| Compound | Case | Functional | Remark | Activation barrier, largest rise from a minimum to a saddle [eV] |
|---|---|---|---|---|
| SiO2(101) (α-cristobalite, 4.9 single silanols/nm²) | reaction O-InMe2* + H → O-InMe* + CH4 (ligand's removal by a hydrogen atom; following O-H* + InMe3 → O-InMe2* + CH4; the grafted In is bonded to one O and one OH of the surface), simulation box cross-sectional area: 1.63 nm2 | HSE06-D3(BJ)//r2SCAN+rVV10 with a ωB97M-V cluster correction | not checked against measurements; a lower path may exist; an electron probably moves, or a bond changes, on adsorption; the surface has already gained unpaired spins | 0.20 |